With DFT (r2SCAN), we obtain for triclinic Sr$_4$La$_5$In$_5$Ta$_2$O$_{24}$(10$\bar{1}$) surface (space group P$\bar{1}$, #2) a specific surface energy of 1.2 J/m2.
With DFT (r2SCAN), we obtain for monoclinic ErScNi(101) surface (space group Pm, #6) (spin-restricted) a specific surface energy of 1.3 J/m2.
Calculations on monoclinic Na$_3$CuGa$_4$Si$_8$O$_{24}$(011) surface (space group P2, #3) with DFT (r2SCAN) yield a specific surface energy of 0.8 J/m2.
With DFT (r2SCAN), we obtain for tetragonal Be$_3$WN$_4$(112) surface (space group I$\bar{4}$2m, #121) a specific surface energy of 1.6 J/m2.
Calculations on double perovskite Sr$_2$CaMoO$_6$(110) surface with DFT (r2SCAN) yield a specific surface energy of 1.0 J/m2.
Calculations on tetragonal Pd$_5$Pt$_4$Bi(114) surface (space group I4/mmm, #139) with DFT (r2SCAN) yield a specific surface energy of 1.5 J/m2.
Calculations on the (100) surface of Mg5Sn3P6Te2 (space group I-43m) with r2SCAN+rVV10 yield a specific surface energy of 0.9 J/m2.
With r2SCAN+rVV10, we obtain for cubic Nb$_3$V(310) surface (space group Fm$\bar{3}$m, #225) a specific surface energy of 2.7 J/m2.
Calculations on trigonal Li$_2$Mg$_3$Ni(10$\bar{1}$2) surface (space group P$\bar{3}$m1, #164) (spin-restricted) with DFT (r2SCAN) yield a specific surface energy of 0.8 J/m2.
With DFT (r2SCAN), we obtain for tetragonal Co$_5$SiB$_2$(110) surface (space group I4/mcm, #140) a specific surface energy of 2.5 J/m2.
Calculations on the (011) surface of Cu6IrO8 (space group Immm) with DFT (r2SCAN) yield a specific surface energy of 0.9 J/m2.
Calculations on the (001) surface of CaNd3Ru4O12 (space group Pm) with DFT (r2SCAN) yield a specific surface energy of 1.5 J/m2.
With DFT (PBEsol), we obtain for cubic ordered TaNiIn$_{0.75}$Ga$_{0.25}$(100) surface (space group P$\bar{4}$3m, #215) (spin-restricted) (remark: may be polar) a specific surface energy of 2.2 J/m2.
With DFT (r2SCAN), we obtain for orthorhombic Cr$_2$VBO$_6$(211) surface (space group Pna2$_1$, #33) (remark: may be polar) a specific surface energy of 1.7 J/m2.
With DFT (r2SCAN), we obtain for trigonal LaY$_2$Ag$_3$F$_{12}$(10$\bar{1}$2) surface (space group P3, #143) a specific surface energy of 0.6 J/m2.
Calculations on monoclinic Cu$_3$Mn$_2$TaO$_6$(13$\bar{1}$) surface (space group C2/m, #12) with DFT (r2SCAN) yield a specific surface energy of 0.7 J/m2.
With DFT (r2SCAN), we obtain for Heusler Co$_2$TiSi(211) surface a specific surface energy of 2.8 J/m2.
With r2SCAN+rVV10, we obtain for tetragonal Na$_5$WSbSe$_8$(001) surface (space group I$\bar{4}$m2, #119) (remark: may be polar) a specific surface energy of 0.4 J/m2.
Calculations on cubic ZrPtGe(110) surface (space group F$\bar{4}$3m, #216) with DFT (r2SCAN) yield a specific surface energy of 2.1 J/m2.
Calculations on cubic antiperovskite copper palladium nitride(111) surface with DFT (r2SCAN) yield a specific surface energy of 1.6 J/m2.
Calculations on orthorhombic CeZr$_2$N$_4$(001) surface (space group Cmcm, #63) with DFT (r2SCAN) yield a specific surface energy of 1.4 J/m2.
Calculations on the (331) surface of Ta3Cr3N (space group Fd-3m) with DFT (r2SCAN) yield a specific surface energy of 2.9 J/m2.
Calculations on a (01$\bar{1}$) slab of triclinic thallium tungstate (Tl$_2$WO$_4$) (space group P$\bar{1}$, #2) with r2SCAN+rVV10 yield a specific surface energy of 0.3 J/m2.
Calculations on the (10-1) surface of KHg4InGa4Se6S6 (space group P1) with DFT (r2SCAN) yield a specific surface energy of 0.4 J/m2.
With DFT (r2SCAN), we obtain for the (021) surface of BiAl(AsO3)(BO3) (space group P21, no. 4) (remark: may be polar) a specific surface energy of 0.7 J/m2.
Calculations on monoclinic Ni(HNO$_3$)(NO$_3$)$_2$(100) surface (space group Cc, #9) with r2SCAN+U+rVV10 yield a specific surface energy of 0.1 J/m2.
With DFT (r2SCAN), we obtain for rhombohedral BaSnN$_2$(11$\bar{2}$3) surface (space group R$\bar{3}$m, #166) a specific surface energy of 0.3 J/m2.
Calculations on tetragonal BaGeP$_2$(301) surface (space group I$\bar{4}$2d, #122) with r2SCAN+rVV10 yield a specific surface energy of 0.8 J/m2.
With DFT (r2SCAN), we obtain for rhombohedral Ti$_7$WRu$_6$(21$\bar{3}$0) surface (space group R$\bar{3}$, #148) a specific surface energy of 3.0 J/m2.
With DFT (r2SCAN), we obtain for the (310) surface of Ba4LaSbSe4 (space group I4/m) a specific surface energy of 0.4 J/m2.
Calculations on alpha-PdSn$_2$(102) surface with DFT (r2SCAN) yield a specific surface energy of 0.6 J/m2.
With r2SCAN+rVV10, we obtain for a (121) slab of tetragonal digallium pentatelluride (Ga$_2$Te$_5$) (space group I4/m, #87) a specific surface energy of 0.4 J/m2.